First-principles data

RuAl(110) with a terrace Br coverage of 1.0 nm⁻², etch step *Ru + *Br → RuBr(g) (the Ru is an adatom, and takes Br from the terrace), 1.00 nm² supercell
functional: RPBE//r²SCAN+rVV10
remark: not checked against measurements; its electronic state is in doubt; r2SCAN+rVV10's magnetism here may be an artefact; the open-shell product is less sure
overall activation energy with desorption included, taken as the largest climb from any state to a later one: 4.60 eV

hydroxylated monoclinic HfO2(-111), with 2.3 terminal OH and 2.3 bridging OH per nm², reaction O-H* + VCl4 → O-VCl3* + HCl (first ligand exchange), 1.31 nm² cell
functional: r²SCAN+rVV10
remark: this method missed its lab check on barriers; a higher saddle may lie on the way; a lower path may exist; no saddle was found; other bonds change too; the path ends above the lowest product, and the step's own rise may be far lower
overall reaction barrier, maximum energy rise from any state to a subsequent state, including product desorption: 2.17 eV